r2SCAN predicts that Zn2SiO4 [Imma, no. 74] has a net magnetic moment μ of 0.00 μ_B/atom.
r2SCAN+U predicts that Cu2SeO6 [P-1, no. 2] has a site magnetic moment (max.) of 0.72 μB, a saturation magnetisation μ_0M_s of 0.00 T and an energy of the lowest non-ferromagnetic order relative to the ferromagnetic state of -9 meV per magnetic atom.
r2SCAN predicts that K12Ga5Ge7H41 [Pm] has an elastic shear modulus of 8 GPa and an E of 20 GPa.
r2SCAN predicts that Al2Ni2ScSi [Cmmm, no. 65] (ISPIN = 1) has a mass per unit volume of 4.70 g/cm3, a cohesive energy of 4.87 eV per atom and a Fermi-level density of states of 0.511 per eV per atom.
r2SCAN predicts that tetragonal GaNiMn2 [I-4m2, no. 119] has a volume per atom of 12.9 Å³/atom.
r2SCAN gives Cr4Te5 [I4/m, no. 87] a volume per atom of 25.1 Å³/atom.
r2SCAN gives VInO4 [P-1, no. 2] a ΔE vs. competing phases of 54 meV per atom.
r2SCAN+U predicts that MgV2O10P2 [C2/m, no. 12] has an elastic shear modulus of 52 GPa and an E of 136 GPa.